{"formula": "TeSe11", "sg": "C2", "xc": "rVV10", "electron band mass [m₀]": 0.12}
{"formula": "Li2TiMoO6", "sg": "R3", "xc": "revPBE", "remark": "doubtful", "electron band mass [m₀]": 1.65}